Relaxed structures from a DFT study of the gas-phase protolysis RhH(PF3)4 + HCl → RhCl(PF3)4 + H2

They can include metastable forms and fragments. Learned potentials proposed many of the starting structures.

A free molecule (1 Cl, 12 F, 4 P and 1 Rh atoms, singlet), relaxed in ωB97X-D3(BJ):
18
pbc="F F F"
Rh 0.057 -0.27 -0.095
Cl 0.514 -2.462 -0.862
F 1.813 0.02 -2.854
P 0.427 0.332 -2.223
F -0.47 -0.282 -3.334
F 0.313 1.84 -2.63
F 0.75 2.793 0.471
P -0.358 1.718 0.604
F -0.717 1.911 2.1
F -1.537 2.492 -0.039
F 2.245 0.526 2.256
P 1.806 -0.606 1.267
F 1.748 -1.79 2.272
F 3.191 -0.917 0.632
F -1.996 -2.287 1.482
P -1.944 -1.109 0.469
F -2.829 -1.73 -0.648
F -3.014 -0.177 1.131
